Computed values

Formula & Theory & Remark & Activation barrier from the adsorbed reactant [eV] \\
\hline
bond scission of adsorbed RuH$_2$(PF$_3$) that gives RuH(PF$_3$)* and H* on ruthenium (0001) & rev-vdW-DF2 & this method missed its lab check; the barrier may be too low, as DFT didn't follow the whole path & 0.09 \\